First-principles data

Q: What does r2SCAN meta-GGA give for WTa₂Si₂ (P4/mbm)?
A: The density of states within about 0.4 eV of the Fermi level is 0.508 states/eV per atom.

Q: What does HSE06 hybrid DFT give for a substitutional Ag impurity at the Zn site (AgZn) (site 2 of 2) in Zn₆Au₆Ca (C2/m) (site fraction 1/12)?
A: The density of states within about 0.4 eV of the Fermi level is 0.257 states/eV per atom.

Task: estimate the MS1 result for Sc2Pt4SiGe (Amm2).
Answer: density of states within about 0.4 eV of the Fermi level 0.283 states/eV per atom and energy of mixing from ScPt2Si and ScPt2Ge in the Cmcm structure 1.828 meV/atom

Q: What does DFT (PBEsol) give for a substitutional Zr impurity at the Hf site (ZrHf) (14-fold site) in Al₂Cu₃NiHf₂ (P3m1) (site fraction 1/8)?
A: The density of states within about 0.4 eV of the Fermi level is 0.439 states/eV per atom.

Q: What does WC give for a substitutional Ca impurity at the Sr site (CaSr) in ordered Sr₂Sb₀.₅As₀.₅ (P4/mmm) (site fraction 1/16)?
A: The density of states within about 0.4 eV of the Fermi level is 0.940 states/eV per atom.

Q: What does r2SCAN meta-GGA give for the neutral O vacancy (VO) (site 5 of 8) in Fe₄La₃CaO₁₂ (Pm) (cell size N_atoms = 40)?
A: The density of states within about 0.4 eV of the Fermi level is 0.206 states/eV per atom, the spin polarisation near the Fermi level is -35.59 %, the net spin moment of the cell is 36.91 μB and the largest spin moment on one atom is 3.984 μB.

Q: What does r2SCAN meta-GGA give for the neutral Ni vacancy (VNi) in Al₃NiRh₂ (P4/mmm) (cell size N_atoms = 24)?
A: The density of states within about 0.4 eV of the Fermi level is 0.311 states/eV per atom.

Task: estimate the DFT (PBEsol) result for Hf5Ru3 (P4/mmm).
Answer: density of states within about 0.4 eV of the Fermi level 0.707 states/eV per atom

Task: estimate the vdW-DF-C09 result for ordered Mg₀.₂Cd₀.₈O (I4/m).
Answer: density of states within about 0.4 eV of the Fermi level 0.189 states/eV per atom

Task: estimate the r²SCAN+SOC result for a substitutional Ge impurity at the Ga site (GeGa) (12-fold site) in Ga₅CoSr (P4/mmm) (site fraction 1/20).
Answer: density of states within about 0.4 eV of the Fermi level 0.368 states/eV per atom

Task: estimate the DFT (PBEsol) result for Ta8Ir (I4/mmm).
Answer: density of states within about 0.4 eV of the Fermi level 0.894 states/eV per atom

Task: estimate the DFT (PBEsol) result for a neutral Zr-on-Mg antisite in MgZrPdZn (F-43m) (32-atom cell) (remark: doubtful: the average over energy may be far from the value at the Fermi level itself, and can even change the other way).
Answer: density of states within about 0.4 eV of the Fermi level 0.498 states/eV per atom